Within DFT-r2SCAN, a neutral Rh-on-Sn antisite in RhSn4 (C2/m) (30-atom cell, Rh-rich) (remark: doubtful: the cell, or its vacuum, may be too small for this result) is found to have a ΔE_f of -0.49 eV.
Within DFT-HSE06, an In substitutional on Bi (In_Bi) (next to 8 Bi and 4 Ca) in Bi₆CaLa (#123) (site fraction 1/24) is found to have a density of states N(E) averaged over approximately E_F ± 0.4 eV of 0.486 states/eV per atom.
GaS2 (P-1) was studied in vdW-DF-cx, where its effective mass of electrons equals 0.43 m_0.
Within DFT-r2SCAN, a B substitutional on Ga (B_Ga) (site 1 of 3) in AsGa₃In₄P₆ (#160) (site fraction 1/9) is found to have a unit cell dimension a of 4.025 angstrom, a unit-cell parameter c of 69.58 angstrom, a ⟨d⟩ from the doped site to its 4 NNs of 2.138 angstrom and a volume change per atom of -2.020 %.
The (101̄0) surface of BiMg₅ (#155) (6.4 Å thin film) was studied in DFT-HSE06, where its calculated electronic band gap equals 0.00 eV.
Within AM05, a C substitutional on N (C_N) (next to 1 Al) in AlAs₂Ga₂N (#156) (25% C doping) is found to have a density of states N(E) averaged over approximately E_F ± 0.4 eV of 0.174 states/eV per atom.
AgFr₃K₂Sb₂ (#166) was studied in PET-MAD-S 1.6 (machine-learned potential), where its formation enthalpy equals -0.49 eV per atom.
The (110) surface of CrMnNb₂ (#225) (10.8 Å thin film) was studied in DFT-r2SCAN, where its WF equals 4.46 eV.
Within LAK, Ru8GeSi7 (P4/mmm) is found to have a formation enthalpy of -0.54 eV per atom.
The (110) surface of CuTa₅ (#12) (12.8 Å thin film) was studied in DFT-HSE06, where its density of states N(E) averaged over approximately E_F ± 0.2 eV equals 0.712 states/eV per atom.
Within MACE-MPA-0 (machine-learned potential), ordered In₀.₅Ga₀.₅As₀.₅P₀.₅ (#1) is found to have a formation enthalpy of -0.23 eV per atom.
Within PET-OMat-S (machine-learned potential), a neutral Zn antisite on the Ir site (Zn_Ir) in Ag₂IrZn₅ (#12) (32 atoms per supercell, pure elements as reference) is found to have a ΔE_f of 0.83 eV.
A Ta substitutional on Ti (Ta_Ti) (next to 9 Pd and 5 Ti) in Pd₅Ti₃ (#123) (site fraction 1/12) was studied in DFT-r2SCAN, where its density of states N(E) averaged over approximately E_F ± 0.4 eV equals 0.707 states/eV per atom.
Within r²SCAN+SOC, a Ga substitutional on Pd (Ga_Pd) in cubic palladium diselenide (site fraction 1/8) is found to have a ΔE_sub of 0.22 eV.
The (010) surface of Sc₂SeSi (#63) (10.4 Å thin film) was studied in MS0, where its density of states N(E) averaged over approximately E_F ± 0.2 eV equals 0.423 states/eV per atom.
Within DFT (LDA), the (101̄0) surface of CoIr (#164) (9.2 Å thin film) is found to have a calculated electronic band gap of 0.00 eV.
Within PET-OMat-S (machine-learned potential), ordered Ca₂Zn₀.₇₅Cd₀.₂₅Si (#221) is found to have a formation enthalpy of -0.35 eV per atom.
Within DFT-r2SCAN, the (100) surface of Hf₂ScZn₉ (#12) (12.5 Å thin film) is found to have a surface energy per unit area of 1.56 J/m^2.
Within r²SCAN+rVV10, B₄Co₂Ta (#71) is found to have a formation enthalpy of -0.50 eV per atom.
Within DFT-HSE06, a P substitutional on C (P_C) (site 4 of 6) in ordered NbW₁.₅Mo₀.₅C₃ (#25) (16.7% P doping) is found to have a density of states N(E) averaged over approximately E_F ± 0.4 eV of 0.264 states/eV per atom.
A neutral H interstitial in CsAgZrF6 (P312) (27-atom cell, from the pure elements) was studied in DFT-HSE06, where its ΔE_f equals 1.82 eV.
Ba₂IrNiZn₆ (#166) was studied in DFT (LDA), where its density of states N(E) averaged over approximately E_F ± 0.2 eV equals 0.373 states/eV per atom.
Within sX-LDA, a (11-20) film of ZnAlPS (about 13 Å thick (on the ordered crystal's own axes)) is found to have a calculated lowest direct band-gap energy E_dir of 2.380 eV.
Within DFT-r2SCAN, a neutral vacancy on the C sublattice (v_C) (next to 5 Ti and 1 V) in C₂Ti₂V (#12) (supercell size: 30 atoms) is found to have an average outward relaxation of the first-neighbor shell around the defect of 0.066 angstrom and a largest atomic shift in the host crystal of 0.178 angstrom.
Within DFT-PBEsol, the (101̄0) surface of Ru₃V (#194) (14.0 Å thin film) is found to have a density of states N(E) averaged over approximately E_F ± 0.2 eV of 1.274 states/eV per atom.
Within DFT-PBEsol, the (001) surface of AsAuBi (#198) (13.1 Å thin film) is found to have a WF of 4.28 eV.
Within DFT (LDA), BrClH₄Hg₂N₂ (#25) is found to have an effective mass of electrons of 0.56 m_0.
Ag₃Cu₃HgPt (#47) was studied in SevenNet-0 (machine-learned potential), where its isotropic shear modulus μ (Hill approximation) equals 24.87 GPa, its E_Hill equals 69.43 GPa, its max. Γ phonon freq. (computed cell) equals 173.3 cm-1, its Poisson's ratio (Voigt–Reuss–Hill average) equals 0.396, its longitudinal acoustic velocity (polycrystalline average) equals 3.499 km/s and its v_t (polycrystal) equals 1.453 km/s.
Within SG4, the (010) surface of AuCs₂CuSe₂ (#12) (10.8 Å thin film) is found to have an IP of 2.07 eV.
Within DFT-HSE06, the (010) surface of beta-NaFeO2-type zinc germanium nitride (9.6 Å thin film) is found to have an IP of 6.83 eV.
The (110) surface of Co₃FeGa₂ (#123) (8.0 Å thin film) was studied in DFT-PBEsol, where its density of states N(E) averaged over approximately E_F ± 0.2 eV equals 0.723 states/eV per atom, its spin polarization around the Fermi energy equals -29.46 % and its largest local spin magnetic moment μ_spin equals 2.850 μB.
A Cl substitutional on S (Cl_S) in AgSO₄ (silver(II) sulfate) (#2) (site fraction 1/6) was studied in r²SCAN+rVV10 (remark: doubtful: it includes the strain energy of another functional's geometry), where its ΔE_sub equals 6.21 eV.